Calculated properties

| formula | space group | case | theory | result |
|---|---|---|---|---|
| layered LiRhO₂ | - | temperature: 300, grain: 20 | r2SCAN meta-GGA | lattice thermal conductivity in its best direction at 300 K by the Boltzmann equation in r2SCAN 8.15 W/(m K); mean lattice thermal conductivity with one isotope of each element at 300 K by the Boltzmann equation in r2SCAN 6.38 W/(m K); share of the heat-carrying phonons' scattering that is by four-phonon collisions at 300 K by the Boltzmann equation in r2SCAN 33 %; free path beyond which half of the heat is carried at 300 K by the Boltzmann equation in r2SCAN 7.9 nm |
| KBeB3N4 | Pmma | temperature: 300 | r2SCAN meta-GGA | lattice thermal conductivity in its best direction at 300 K by the Boltzmann equation in r2SCAN 33.23 W/(m K); mean lattice thermal conductivity with one isotope of each element at 300 K by the Boltzmann equation in r2SCAN 25.06 W/(m K); share of the heat-carrying phonons' scattering that is by four-phonon collisions at 300 K by the Boltzmann equation in r2SCAN 10 %; free path beyond which half of the heat is carried at 300 K by the Boltzmann equation in r2SCAN 20.4 nm |
| AlTaO₄ | P2/c | temperature: 300, grain: 20 | r2SCAN meta-GGA | lattice thermal conductivity in its best direction at 300 K by the Boltzmann equation in r2SCAN 14.17 W/(m K); lattice thermal conductivity in its worst direction at 300 K by the Boltzmann equation in r2SCAN 7.94 W/(m K); ratio of the best direction's lattice thermal conductivity to the worst's at 300 K by the Boltzmann equation in r2SCAN 1.79; mean lattice thermal conductivity with one isotope of each element at 300 K by the Boltzmann equation in r2SCAN 11.48 W/(m K); mean width of the phonons, as a share of their frequency, at 300 K by the Boltzmann equation in r2SCAN 1.3 %; share of the lattice thermal conductivity that is tunnelling between modes at 300 K by the Boltzmann equation in r2SCAN 4 % |
| SrBiO₂Br | Cmcm | temperature: 300 | r2SCAN meta-GGA | lattice thermal conductivity in its best direction at 300 K by the Boltzmann equation in r2SCAN 5.59 W/(m K); mean lattice thermal conductivity with one isotope of each element at 300 K by the Boltzmann equation in r2SCAN 3.36 W/(m K); share of the heat-carrying phonons' scattering that is by four-phonon collisions at 300 K by the Boltzmann equation in r2SCAN 13 %; free path beyond which half of the heat is carried at 300 K by the Boltzmann equation in r2SCAN 16.3 nm |
| NdPO4 | P6222 | - | r2SCAN meta-GGA | lattice thermal conductivity in its best direction at 300 K by the Boltzmann equation in r2SCAN 6.83 W/(m K); free path beyond which half of the heat is carried at 300 K by the Boltzmann equation in r2SCAN 32.5 nm; mean lattice thermal conductivity with one isotope of each element at 300 K by the Boltzmann equation in r2SCAN 4.85 W/(m K); share of the heat-carrying phonons' scattering that is by four-phonon collisions at 300 K by the Boltzmann equation in r2SCAN 7 % |
| NaIO₃ | Pnma | temperature: 300 | r2SCAN meta-GGA | lattice thermal conductivity in its best direction at 300 K by the Boltzmann equation in r2SCAN 1.71 W/(m K); mean lattice thermal conductivity with one isotope of each element at 300 K by the Boltzmann equation in r2SCAN 1.56 W/(m K); share of the heat-carrying phonons' scattering that is by four-phonon collisions at 300 K by the Boltzmann equation in r2SCAN 15 %; free path beyond which half of the heat is carried at 300 K by the Boltzmann equation in r2SCAN 7.2 nm |
| CaCl2-type PtO₂ | - | temperature: 300, grain: 20 | r2SCAN meta-GGA | lattice thermal conductivity in its best direction at 300 K by the Boltzmann equation in r2SCAN 192.05 W/(m K); mean lattice thermal conductivity with one isotope of each element at 300 K by the Boltzmann equation in r2SCAN 129.19 W/(m K); share of the heat-carrying phonons' scattering that is by four-phonon collisions at 300 K by the Boltzmann equation in r2SCAN 3 %; free path beyond which half of the heat is carried at 300 K by the Boltzmann equation in r2SCAN 153.3 nm |
| Pb₃SnSiS₇ | P6₃ | temperature: 300 | r2SCAN+rVV10 | lattice thermal conductivity in its best direction at 300 K by the Boltzmann equation in r2SCAN 0.97 W/(m K); mean lattice thermal conductivity with one isotope of each element at 300 K by the Boltzmann equation in r2SCAN 0.64 W/(m K); share of the heat-carrying phonons' scattering that is by four-phonon collisions at 300 K by the Boltzmann equation in r2SCAN 18 %; free path beyond which half of the heat is carried at 300 K by the Boltzmann equation in r2SCAN 4.7 nm; lattice thermal conductivity along a at 300 K by the Boltzmann equation in r2SCAN 0.46 W/(m K); lattice thermal conductivity along b at 300 K by the Boltzmann equation in r2SCAN 0.46 W/(m K) |
| ZnF₂ | Pa-3 | temperature: 300 | r2SCAN meta-GGA | lattice thermal conductivity in its best direction at 300 K by the Boltzmann equation in r2SCAN 4.71 W/(m K); lattice thermal conductivity in its worst direction at 300 K by the Boltzmann equation in r2SCAN 4.71 W/(m K); ratio of the best direction's lattice thermal conductivity to the worst's at 300 K by the Boltzmann equation in r2SCAN 1.00; mean lattice thermal conductivity with one isotope of each element at 300 K by the Boltzmann equation in r2SCAN 4.74 W/(m K); mean width of the phonons, as a share of their frequency, in r2SCAN at 300 K 4.1 %; share of the lattice thermal conductivity that is tunnelling between modes at 300 K by the Boltzmann equation in r2SCAN 13 % |
| arsenopyrite-type RuSbTe | P21/c | temperature: 300 | r2SCAN meta-GGA | lattice thermal conductivity in its best direction at 300 K by the Boltzmann equation in r2SCAN 18.86 W/(m K); lattice thermal conductivity in r2SCAN at 300 K in the worst direction 16.59 W/(m K); ratio of the lattice thermal conductivity in r2SCAN at 300 K in the best direction to that in the worst 1.1; mean lattice thermal conductivity with one isotope of each element at 300 K by the Boltzmann equation in r2SCAN 18.77 W/(m K); mean width of the phonons, as a share of their frequency, in r2SCAN at 300 K 0.2 %; share of the heat-carrying phonons' scattering that is by four-phonon collisions at 300 K by the Boltzmann equation in r2SCAN 3 % |
| NaBeP | P6₃/mmc | temperature: 300 | r2SCAN meta-GGA | lattice thermal conductivity in its best direction at 300 K by the Boltzmann equation in r2SCAN 21.06 W/(m K); mean lattice thermal conductivity with one isotope of each element at 300 K by the Boltzmann equation in r2SCAN 15.81 W/(m K); share of the heat-carrying phonons' scattering that is by four-phonon collisions at 300 K by the Boltzmann equation in r2SCAN 24 %; free path beyond which half of the heat is carried at 300 K by the Boltzmann equation in r2SCAN 21.0 nm |
| BaSr₃Cu₈O₁₆ | Cmmm | temperature: 300 | r2SCAN meta-GGA | lattice thermal conductivity in its best direction at 300 K by the Boltzmann equation in r2SCAN 26.25 W/(m K); mean lattice thermal conductivity with one isotope of each element at 300 K by the Boltzmann equation in r2SCAN 10.92 W/(m K); share of the heat-carrying phonons' scattering that is by four-phonon collisions at 300 K by the Boltzmann equation in r2SCAN 11 %; free path beyond which half of the heat is carried at 300 K by the Boltzmann equation in r2SCAN 14.5 nm |
| TbAgSe2 | P212121 | temperature: 300 | r2SCAN meta-GGA | lattice thermal conductivity in its best direction at 300 K by the Boltzmann equation in r2SCAN 0.86 W/(m K); mean lattice thermal conductivity with one isotope of each element at 300 K by the Boltzmann equation in r2SCAN 0.80 W/(m K); share of the heat-carrying phonons' scattering that is by four-phonon collisions at 300 K by the Boltzmann equation in r2SCAN 16 %; free path beyond which half of the heat is carried at 300 K by the Boltzmann equation in r2SCAN 23.6 nm |
| CsZnSb₂ | P2₁/c | temperature: 300 | r2SCAN meta-GGA | lattice thermal conductivity in its best direction at 300 K by the Boltzmann equation in r2SCAN 0.56 W/(m K); mean lattice thermal conductivity with one isotope of each element at 300 K by the Boltzmann equation in r2SCAN 0.40 W/(m K); mean width of the phonons, as a share of their frequency, in r2SCAN at 300 K 3.4 %; share of the lattice thermal conductivity that is tunnelling between modes in r2SCAN at 300 K 20 %; share of the heat-carrying phonons' scattering that is by four-phonon collisions at 300 K by the Boltzmann equation in r2SCAN 17 %; free path beyond which half of the heat is carried at 300 K by the Boltzmann equation in r2SCAN 10.2 nm |
| AlGeF7 | Imma | temperature: 300 | r2SCAN meta-GGA | lattice thermal conductivity in its best direction at 300 K by the Boltzmann equation in r2SCAN 4.49 W/(m K); lattice thermal conductivity in r2SCAN at 300 K in the worst direction 1.62 W/(m K); ratio of the lattice thermal conductivity in r2SCAN at 300 K in the best direction to that in the worst 2.8; mean lattice thermal conductivity with one isotope of each element at 300 K by the Boltzmann equation in r2SCAN 3.44 W/(m K); mean width of the phonons, as a share of their frequency, in r2SCAN at 300 K 2.2 %; share of the lattice thermal conductivity that is tunnelling between modes at 300 K by the Boltzmann equation in r2SCAN 14 % |
| ThNCl | P4/nmm | temperature: 300 | r2SCAN+rVV10 | lattice thermal conductivity in its best direction at 300 K by the Boltzmann equation in r2SCAN 12.75 W/(m K); lattice thermal conductivity in its worst direction at 300 K by the Boltzmann equation in r2SCAN 2.42 W/(m K); ratio of the best direction's lattice thermal conductivity to the worst's at 300 K by the Boltzmann equation in r2SCAN 5.28; mean lattice thermal conductivity with one isotope of each element at 300 K by the Boltzmann equation in r2SCAN 9.40 W/(m K); mean width of the phonons, as a share of their frequency, at 300 K by the Boltzmann equation in r2SCAN 1.4 %; free path beyond which half of the heat is carried at 300 K by the Boltzmann equation in r2SCAN 18.6 nm |
| Mg2VN3 | Pna21 | temperature: 300, grain: 20 | r2SCAN meta-GGA | lattice thermal conductivity in its best direction at 300 K by the Boltzmann equation in r2SCAN 37.23 W/(m K); mean lattice thermal conductivity with one isotope of each element at 300 K by the Boltzmann equation in r2SCAN 37.37 W/(m K); share of the heat-carrying phonons' scattering that is by four-phonon collisions at 300 K by the Boltzmann equation in r2SCAN 3 %; free path beyond which half of the heat is carried at 300 K by the Boltzmann equation in r2SCAN 119.7 nm; lattice thermal conductivity along a at 300 K by the Boltzmann equation in r2SCAN 37.23 W/(m K); lattice thermal conductivity along b at 300 K by the Boltzmann equation in r2SCAN 34.33 W/(m K) |
| CaRh2O4 | Pmmn | temperature: 300, grain: 20 | r2SCAN meta-GGA | lattice thermal conductivity in its best direction at 300 K by the Boltzmann equation in r2SCAN 42.55 W/(m K); mean lattice thermal conductivity with one isotope of each element at 300 K by the Boltzmann equation in r2SCAN 27.02 W/(m K); share of the heat-carrying phonons' scattering that is by four-phonon collisions at 300 K by the Boltzmann equation in r2SCAN 5 %; free path beyond which half of the heat is carried at 300 K by the Boltzmann equation in r2SCAN 51.6 nm |
| zircon-type YAsO4 | I41/amd | temperature: 300 | r2SCAN meta-GGA | lattice thermal conductivity in its best direction at 300 K by the Boltzmann equation in r2SCAN 17.88 W/(m K); mean lattice thermal conductivity with one isotope of each element at 300 K by the Boltzmann equation in r2SCAN 13.38 W/(m K); share of the heat-carrying phonons' scattering that is by four-phonon collisions at 300 K by the Boltzmann equation in r2SCAN 6 %; free path beyond which half of the heat is carried at 300 K by the Boltzmann equation in r2SCAN 35.5 nm |
| YAlO3 | Pnma | temperature: 300 | r2SCAN meta-GGA | lattice thermal conductivity in its best direction at 300 K by the Boltzmann equation in r2SCAN 12.56 W/(m K); mean lattice thermal conductivity with one isotope of each element at 300 K by the Boltzmann equation in r2SCAN 11.43 W/(m K); share of the heat-carrying phonons' scattering that is by four-phonon collisions at 300 K by the Boltzmann equation in r2SCAN 3 %; free path beyond which half of the heat is carried at 300 K by the Boltzmann equation in r2SCAN 92.4 nm |
| InAl₃(BO₃)₄ | R32 | temperature: 300 | r2SCAN meta-GGA | lattice thermal conductivity in its best direction at 300 K by the Boltzmann equation in r2SCAN 10.61 W/(m K); mean lattice thermal conductivity with one isotope of each element at 300 K by the Boltzmann equation in r2SCAN 9.95 W/(m K); share of the heat-carrying phonons' scattering that is by four-phonon collisions at 300 K by the Boltzmann equation in r2SCAN 4 %; free path beyond which half of the heat is carried at 300 K by the Boltzmann equation in r2SCAN 25.8 nm; lattice thermal conductivity along a at 300 K by the Boltzmann equation in r2SCAN 9.53 W/(m K); lattice thermal conductivity along b at 300 K by the Boltzmann equation in r2SCAN 9.53 W/(m K) |
| Na₂CuP | Cmcm | temperature: 300 | r2SCAN meta-GGA | lattice thermal conductivity in its best direction at 300 K by the Boltzmann equation in r2SCAN 3.92 W/(m K); mean lattice thermal conductivity with one isotope of each element at 300 K by the Boltzmann equation in r2SCAN 3.05 W/(m K); share of the heat-carrying phonons' scattering that is by four-phonon collisions at 300 K by the Boltzmann equation in r2SCAN 12 %; free path beyond which half of the heat is carried at 300 K by the Boltzmann equation in r2SCAN 11.0 nm |
| wurtzite-stannite Cu₂ZnSiSe₄ | - | - | r2SCAN meta-GGA | lattice thermal conductivity in its best direction at 300 K by the Boltzmann equation in r2SCAN 5.43 W/(m K); free path beyond which half of the heat is carried at 300 K by the Boltzmann equation in r2SCAN 167.5 nm; mean lattice thermal conductivity with one isotope of each element at 300 K by the Boltzmann equation in r2SCAN 4.95 W/(m K); share of the heat-carrying phonons' scattering that is by four-phonon collisions at 300 K by the Boltzmann equation in r2SCAN 12 % |
| Rb₂SnAs₂ | Ibam | temperature: 300 | r2SCAN+rVV10 | lattice thermal conductivity in its best direction at 300 K by the Boltzmann equation in r2SCAN 1.37 W/(m K); mean lattice thermal conductivity with one isotope of each element at 300 K by the Boltzmann equation in r2SCAN 0.88 W/(m K); mean width of the phonons, as a share of their frequency, in r2SCAN with dispersion forces at 300 K 3.8 %; share of the lattice thermal conductivity that is tunnelling between modes in r2SCAN with dispersion forces at 300 K 12 %; share of the heat-carrying phonons' scattering that is by four-phonon collisions at 300 K by the Boltzmann equation in r2SCAN 15 %; free path beyond which half of the heat is carried at 300 K by the Boltzmann equation in r2SCAN 8.9 nm |
| SrBi₂S₄ | Pnma | temperature: 300 | r2SCAN+rVV10 | lattice thermal conductivity in its best direction at 300 K by the Boltzmann equation in r2SCAN 1.41 W/(m K); mean lattice thermal conductivity with one isotope of each element at 300 K by the Boltzmann equation in r2SCAN 0.91 W/(m K); share of the heat-carrying phonons' scattering that is by four-phonon collisions at 300 K by the Boltzmann equation in r2SCAN 15 %; free path beyond which half of the heat is carried at 300 K by the Boltzmann equation in r2SCAN 6.6 nm; lattice thermal conductivity along a at 300 K by the Boltzmann equation in r2SCAN 0.63 W/(m K); lattice thermal conductivity along b at 300 K by the Boltzmann equation in r2SCAN 1.41 W/(m K) |
| BaLa₂ZnO₅ | I4/mcm | temperature: 300, grain: 20 | r2SCAN meta-GGA | lattice thermal conductivity in its best direction at 300 K by the Boltzmann equation in r2SCAN 2.83 W/(m K); mean lattice thermal conductivity with one isotope of each element at 300 K by the Boltzmann equation in r2SCAN 2.57 W/(m K); share of the heat-carrying phonons' scattering that is by four-phonon collisions at 300 K by the Boltzmann equation in r2SCAN 10 %; free path beyond which half of the heat is carried at 300 K by the Boltzmann equation in r2SCAN 16.4 nm |
| maleevite (BaSi₂B₂O₈) | - | temperature: 300 | r2SCAN meta-GGA | lattice thermal conductivity in its best direction at 300 K by the Boltzmann equation in r2SCAN 5.87 W/(m K); mean lattice thermal conductivity with one isotope of each element at 300 K by the Boltzmann equation in r2SCAN 4.60 W/(m K); share of the heat-carrying phonons' scattering that is by four-phonon collisions at 300 K by the Boltzmann equation in r2SCAN 6 %; free path beyond which half of the heat is carried at 300 K by the Boltzmann equation in r2SCAN 43.8 nm |
| alpha-PrB₃O₆ | - | temperature: 300 | r2SCAN meta-GGA | lattice thermal conductivity in its best direction at 300 K by the Boltzmann equation in r2SCAN 10.06 W/(m K); mean lattice thermal conductivity with one isotope of each element at 300 K by the Boltzmann equation in r2SCAN 5.86 W/(m K); share of the heat-carrying phonons' scattering that is by four-phonon collisions at 300 K by the Boltzmann equation in r2SCAN 12 %; free path beyond which half of the heat is carried at 300 K by the Boltzmann equation in r2SCAN 14.4 nm |
| K₂Se | Pnma | temperature: 300 | r2SCAN meta-GGA | lattice thermal conductivity in its best direction at 300 K by the Boltzmann equation in r2SCAN 0.69 W/(m K); lattice thermal conductivity in its worst direction at 300 K by the Boltzmann equation in r2SCAN 0.64 W/(m K); ratio of the best direction's lattice thermal conductivity to the worst's at 300 K by the Boltzmann equation in r2SCAN 1.07; mean lattice thermal conductivity with one isotope of each element at 300 K by the Boltzmann equation in r2SCAN 0.66 W/(m K); mean width of the phonons, as a share of their frequency, in r2SCAN at 300 K 5.6 %; share of the lattice thermal conductivity that is tunnelling between modes in r2SCAN at 300 K 29 % |
| PbPdF₄ | I4/mcm | temperature: 300 | r2SCAN meta-GGA | lattice thermal conductivity in its best direction at 300 K by the Boltzmann equation in r2SCAN 2.29 W/(m K); lattice thermal conductivity in its worst direction at 300 K by the Boltzmann equation in r2SCAN 1.70 W/(m K); ratio of the best direction's lattice thermal conductivity to the worst's at 300 K by the Boltzmann equation in r2SCAN 1.35; mean lattice thermal conductivity with one isotope of each element at 300 K by the Boltzmann equation in r2SCAN 1.90 W/(m K); mean width of the phonons, as a share of their frequency, in r2SCAN at 300 K 5.8 %; share of the lattice thermal conductivity that is tunnelling between modes at 300 K by the Boltzmann equation in r2SCAN 18 % |
| TiRuTe | F-43m | temperature: 300 | r2SCAN meta-GGA | lattice thermal conductivity in its best direction at 300 K by the Boltzmann equation in r2SCAN 19.47 W/(m K); lattice thermal conductivity in its worst direction at 300 K by the Boltzmann equation in r2SCAN 19.47 W/(m K); ratio of the best direction's lattice thermal conductivity to the worst's at 300 K by the Boltzmann equation in r2SCAN 1.00; mean lattice thermal conductivity with one isotope of each element at 300 K by the Boltzmann equation in r2SCAN 20.80 W/(m K); mean width of the phonons, as a share of their frequency, at 300 K by the Boltzmann equation in r2SCAN 0.4 %; share of the lattice thermal conductivity that is tunnelling between modes at 300 K by the Boltzmann equation in r2SCAN 0.0 % |
| rock-salt YN | Fm-3m | temperature: 300 | r2SCAN meta-GGA | lattice thermal conductivity in its best direction at 300 K by the Boltzmann equation in r2SCAN 21.25 W/(m K); lattice thermal conductivity in its worst direction at 300 K by the Boltzmann equation in r2SCAN 21.25 W/(m K); ratio of the best direction's lattice thermal conductivity to the worst's at 300 K by the Boltzmann equation in r2SCAN 1.00; mean lattice thermal conductivity with one isotope of each element at 300 K by the Boltzmann equation in r2SCAN 21.25 W/(m K); mean width of the phonons, as a share of their frequency, at 300 K by the Boltzmann equation in r2SCAN 1.8 %; share of the lattice thermal conductivity that is tunnelling between modes at 300 K by the Boltzmann equation in r2SCAN 1 % |